Computed values

r2SCAN meta-GGA predicts that PbY2HfTa2O12 (space group P2/c, monoclinic) has a K_0 of 118 GPa.

r2SCAN+rVV10 gives rhombohedral LiPb (01-12)/monoclinic Ta2O5 (100) a minimum atom–atom distance between film and substrate of 1.89 Å and a potential step due to the interface dipole of -0.554 eV.

r2SCAN+rVV10 with HSE06 band edges gives F-43m InAs(110) on I4/mmm Bi2O2Se(103) a valence band offset of InAs with respect to Bi2O2Se of 0.718 eV and a conduction band offset of InAs with respect to Bi2O2Se of 0.0607 eV.

r2SCAN+rVV10 with HSE06 band edges gives a tetragonal SnO2 (100)/rhombohedral Ga2O3 (10-11) junction a valence band offset of SnO2 with respect to Ga2O3 of -0.113 eV and a conduction band offset of SnO2 with respect to Ga2O3 of -1.89 eV.